Bi3Ba4O11 (Amm2, no. 38) was studied in DFT-r2SCAN, where its theoretical density equals 6.80 g/cm³, its E_compound − E_competing phases equals 78 meV per atom, its energy of cohesion equals 4.50 eV atom⁻¹ and its density of states at the Fermi energy equals 0.15 per eV per atom. Within DFT-r2SCAN, ZnGa2SnN4 (I-4) is found to have a theoretical density of 6.37 g/cm³, an E_compound − E_competing phases of 14 meV per atom and an energy of cohesion of 4.05 eV atom⁻¹. CdCu2O4 (I41/a, no. 88) was studied in DFT-r2SCAN, where its theoretical density equals 6.75 g/cm³, its E_compound − E_competing phases equals -65 meV per atom and its energy of cohesion equals 3.76 eV atom⁻¹. MnYAsO6 (P312, no. 149) was studied in DFT-r2SCAN, where its theoretical density equals 5.18 g/cm³ and its energy of cohesion equals 5.42 eV atom⁻¹. Within DFT-r2SCAN, Li3NiIr5Zn (P1) is found to have a theoretical density of 13.91 g/cm³, an E_compound − E_competing phases of 40 meV per atom, an energy of cohesion of 4.85 eV atom⁻¹ and a density of states at the Fermi energy of 0.52 per eV per atom. MnPd3 (P63/mmc) was studied in DFT-r2SCAN, where its theoretical density equals 10.41 g/cm³, its E_compound − E_competing phases equals 23 meV per atom, its energy of cohesion equals 4.22 eV atom⁻¹ and its density of states at the Fermi energy equals 0.80 per eV per atom. Within r²SCAN+rVV10, BiSb3Te6 (P21/m, no. 11) is found to have a theoretical density of 6.53 g/cm³, an E_compound − E_competing phases of 40 meV per atom and an energy of cohesion of 2.72 eV atom⁻¹. Within DFT-r2SCAN, BaMnO4 (Pnma) is found to have a theoretical density of 4.67 g/cm³ and a density of states at the Fermi energy of 0.688 per eV per atom. As measured, it has a density of 4.85 g/cm³ (298 K). Bi2Ca3SrO2 (Fmm2, no. 42) was studied in rev-vdW-DF2, where its theoretical density equals 5.32 g/cm³, its E_compound − E_competing phases equals 125 meV per atom and its density of states at the Fermi energy equals 0.11 per eV per atom. Within DFT-PBEsol, PrNi2AlSi2 (Cmmm) is found to have a theoretical density of 6.30 g/cm³ and a density of states at the Fermi energy of 0.33 per eV per atom. TaLuP2 (P63/mmc, no. 194) was studied in DFT-r2SCAN, where its theoretical density equals 9.68 g/cm³, its E_compound − E_competing phases equals 175 meV per atom, its energy of cohesion equals 6.00 eV atom⁻¹ and its density of states at the Fermi energy equals 0.03 per eV per atom. Th8Al12La6CaNaSi12O20 (R-3m, no. 166) was studied in DFT-r2SCAN, where its theoretical density equals 5.62 g/cm³, its E_compound − E_competing phases equals 126 meV per atom, its energy of cohesion equals 6.02 eV atom⁻¹ and its density of states at the Fermi energy equals 0.05 per eV per atom.